HSE06+D3 predicts that HgCdZnS3HCl (P3m1) has a total magnetic moment per atom of 0.00 Bohr magnetons per atom.